Simulation summary

Calculations on the Zr$_2$CN(110) surface (P4/mmm) (6.9 Å thick film) with PET-MAD-S 1.6 (machine-learned potential) yield a surface energy per unit area of 1.70 J m⁻².